Simulation summary

According to DFT-PBEsol, a monoclinic GeSiO4(010) slab (Pc) (7.1 Å thick film) has an avg. NN distance r_NN of 1.628 Å, a separation of the film's two opposite outermost atomic planes of 6.306 Å and a minimum distance between any two atoms of 1.621 Å. At the DFT-PBEsol level, cubic ScZrCo4 (F-43m) shows an average DOS within approximately ±0.4 eV of the Fermi level of 1.226 states/eV per atom. At the HSE06@PBE level, CsRbI2 (R-3m) shows a computed electronic band gap of 4.70 eV. According to DFT-PBE, the (11-20) surface of MnCoPb (P63/mmc) (9.0 Å film) has a work function of 4.20 eV. According to DFT-PBEsol, tetragonal Sr2TiMnO6 (P4/mmm) (remark: not the ground state) has a lattice parameter a of 3.847 Å and a unit-cell parameter c of 7.632 Å. At the MACE-MPA-0 (machine-learned potential) level, a C substitutional on N (site 1 of 2) in beta-Si3N4 (1 out of 16) shows a substitution energy of 2.87 eV. According to DFT-PBE, orthorhombic PtCu4 (Immm) has an enthalpy of formation of -0.08 eV/atom. At the DFT-PBEsol level, a tetragonal Fe2PtPd(100) slab (I4/mmm) (7.6 Å thick film) shows an avg. NN distance r_NN of 2.591 Å, a separation of the film's two opposite outermost atomic planes of 5.810 Å and a minimum distance between any two atoms of 2.576 Å. According to DFT (LDA), a polar orthorhombic HfO2(100) slab (Pca21) (10.4 Å thick film) has an E_vac − E_VBM of 7.41 eV. According to DFT-PBE, a neutral Ge-site vacancy in orthorhombic HfGeO4 (Cmmm) (supercell size: 24 atoms, reference: pure elements) has a formation energy of 10.20 eV. According to PET-OMat-S (machine-learned potential), a Ge substitutional on P in monoclinic Cs2TiPS (P2/m) (1 out of 5) has a substitution energy of 0.98 eV. At the DFT-PBEsol level, a Zr substitutional on Nb in tetragonal TaNbAl6 (P4/mmm) (1 out of 4) shows a lattice parameter a of 3.835 Å, a unit-cell parameter c of 8.579 Å, a mean distance between the dopant and its 12 nearest neighbours of 2.846 Å and a ΔV_atom/V_atom of 1.209 %. At the DFT-HSE06 level, Cs2Pb2IBr5 (I4/mmm) shows a computed electronic band gap of 2.16 eV. According to DFT (LDA), an atomically thin sheet of 2H-SnS2 (number of layers: 4) has an E_vac − E_VBM of 6.88 eV. In the lab, SnS2 (P-3m1) shows an ionisation energy of 6.44 eV (single crystal, 300 K, slight surface contamination, possible band bending, XPS). According to HSE06@PBE, monoclinic SiO2 (Cc) has a computed electronic band gap of 7.36 eV. Experiment gives SiO2 (amorphous, fused silica) a band gap of 9.0 eV (298 K). According to PBE+D3, triclinic Ga4B2Sb5P (P1) (remark: doubtful: the gap is so narrow that the bands may be inverted) has a hole effective mass (harmonic mean over directions) of 0.120 m0.